{"formula": "tetragonal (P42/nmc) HfO2 with Si on 6.25% of the cation sites", "case": "stress-free, one quasi-random Hf30Si2O64 cell", "xc": "r2SCAN+rVV10", "remark": "the tetragonal cell is distorted, and is tetragonal only on average", "mean net Bader charge of Si [e]": 3.31, "mean net Bader charge of Hf [e]": 2.74, "mean net Bader charge of O [e]": -1.39}
{"formula": "two-atom system of uncharged Rb and La in free space", "case": "zero of energy at infinitely separated atoms, lowest electronic state obtained", "xc": "scalar-relativistic LDA", "remark": "not checked against measurements", "potential energy of interaction with the atoms 0.8 Å apart [eV]": 597.2, "potential energy of interaction with the atoms 0.9 Å apart [eV]": 383.6, "potential energy of interaction with the atoms 1 Å apart [eV]": 257.4, "potential energy of interaction with the atoms 1.1 Å apart [eV]": 176.9, "potential energy of interaction with the atoms 1.2 Å apart [eV]": 122.5, "potential energy of interaction with the atoms 1.3 Å apart [eV]": 85.66}